crystal & space group & system & theory & result \\
\hline
HfTaAl2 & Cmmm, orthorhombic & on the lattice of TiTaAl2 & DFT (r2SCAN) & lowest optical phonon at the zone centre (negative if imaginary) 85.12 cm⁻¹; electron-phonon coupling constant λ 0.514; electrons' mean free path at 300 K 8.429 nm \\
VNICl3 & P-1, triclinic & - & PET-MAD-S 1.6+D3(BJ) (machine-learned potential) & lowest optical phonon at the zone centre (negative if imaginary) 47.60 cm⁻¹ \\
Mo3Co2Ni & P-6m2, hexagonal & - & hybrid DFT (HSE06) & density of states within about 0.2 eV of the Fermi level 0.573 states/eV per atom; spin polarisation near the Fermi level 16.99 %; largest spin moment on one atom 1.940 μB \\
Ti4Ru3In & P4/mmm & - & DFT (r2SCAN) & density 8.201 g/cm³; mean distance to the nearest neighbour 2.688 Å; lattice constant a 4.398 Å; lattice constant c 6.381 Å; mean distance from the Ti site to its 13 nearest neighbours 2.859 Å \\